Task: estimate the r2SCAN meta-GGA result for SrAlGaB2O7 (R3).
Answer: computed smallest direct gap 4.973 eV

Q: What does PET-MAD-S 1.6 (machine-learned potential) give for Na2PtSe2 (No. 36) ([010] axis strained uniaxially by -1.2%) (remark: without LO-TO splitting)?
A: The highest zone-center phonon frequency is 223 cm⁻¹.